W2PdPtNi2 [P4mm] by DFT-PBEsol -> E_f -0.04 eV/atom
MnGe2SSe2 [Imm2] by DFT-PBEsol -> E_f -0.25 eV/atom
GaAlO3 [Pnma] by MACE-MPA-0 (machine-learned potential) -> E_f -2.49 eV/atom
TiPt2Al [Fm-3m] by DFT-HSE06 -> E_f -1.08 eV/atom
niobium monoselenide [P-6m2] by RPA@r2SCAN -> E_f -0.71 eV/atom
In2Al4As5Sb [P3m1] by DFT-HSE06 -> E_f -0.45 eV/atom
Cs2InBiI6 [R3] by DFT (LDA) (remark: doubtful) -> E_f -1.21 eV/atom
Nb2SSeTe2 [P3m1], P3m1-ordered, unlike-pair fraction 20% by r2SCAN+rVV10 -> E_f -0.82 eV/atom
SiZrGe2O8 [P-42m] by DFT-r2SCAN -> E_f -2.43 eV/atom
Rh6Pt [C2/m] by r2SCAN+rVV10 -> E_f -0.01 eV/atom
Ta3WC4 [Pm-3m] by optB88-vdW -> E_f -0.52 eV/atom
V3Cr3Ge2 [Pmm2] by DFT-r2SCAN -> E_f -0.20 eV/atom